Calculated properties

We ran r²SCAN on trigonal CaAs2O6 (P-31m) and found that its G is 73 GPa and its Young's modulus (Y) is 185 GPa.
We ran r²SCAN on trigonal Ba5Hf2W2O15 (barium hafnium tungsten oxide) (P-3m1) and found that its G is 70 GPa and its Young's modulus (Y) is 178 GPa.
We ran r²SCAN+rVV10 on CoNiBe2 (P4/mmm) and found that its G is 139 GPa and its Young's modulus (Y) is 341 GPa.
We ran PBEsol on orthorhombic Sc4O3 (scandium oxide) (Cmmm) and found that its G is 85 GPa and its Young's modulus (Y) is 216 GPa.
When cubic CaFeH3 (calcium iron hydride) (Pm-3m) is calculated with r²SCAN, the G is 73 GPa and the Young's modulus (Y) is 177 GPa.
When cubic GaB4O6N (F-43m) (ISPIN = 1) is calculated with r²SCAN+U, the G is 184 GPa and the Young's modulus (Y) is 452 GPa.
We ran PBEsol on tetragonal Ta3HfC2N2 (P4/mmm) and found that its G is 198 GPa and its Young's modulus (Y) is 495 GPa.
When hexagonal DyHgGa intermetallic (P63mc) is calculated with PBEsol, the G is 53 GPa and the Young's modulus (Y) is 132 GPa.